{"compound": "Ti6MoWGe4", "space_group": "C2/m", "method": "r²SCAN", "avg. NN distance at the W site (12 neighbors) [angstrom]": 2.803}
{"compound": "WTaAl6", "space_group": "C2/m", "method": "r²SCAN", "avg. NN distance at the W site (12 neighbors) [angstrom]": 2.779}